Simulation summary

## 4H-silicon carbide in P6₃mc, As incorporated on the Si sublattice adjacent to N incorporated on the C sublattice (As_Si–N_C), 4H polytype, charge 0, Cs symmetry, atom: the defect's N, with 3 Si as neighbours
DFT-r2SCAN results
maximum eigenvalue of the atom's 3×3 on-site Hessian block (all other atoms frozen): 32.5 eV/Å²
middle eigenvalue of the on-site force-constant matrix with all other atoms held fixed: 31.0 eV/Å²
minimum principal value of the onsite force-constant tensor Φ_ii (all other atoms clamped): 10.9 eV/Å²